Formula, Space group, Theory, Result
Ca3Au2In3, P-62m, r²SCAN, "CIELAB lightness 84; CIELAB a* (+ red, − green) 0.00; b* 6; chroma C* 6"
Sc₂Ni₃PtGa₂, "P3m1, no. 156", r²SCAN, hyperbolic bandwidth 0.00 eV; average interband contribution to Im(ε) in the 800–2500 nm range 32